## VMo4Ge3 (C2/c), neutral antisite Mo on the vanadium sublattice, 32-atom simulation cell, with respect to the elemental phases
BEEF-vdW results
remark: doubtful: it includes the strain energy of another functional's geometry
ΔEf: 0.54 eV